ordered In$_{0.2}$Al$_{0.8}$Sb$_{0.2}$As$_{0.8}$ (Imm2), P = 6 GPa by optB88-vdW -> volume 24 Å³ per atom